Simulation summary

compound; space group; theory; compression modulus [GPa]
Zr2Ni3Si4; P-3m1; MACE-MPA-0 (machine-learned potential); 125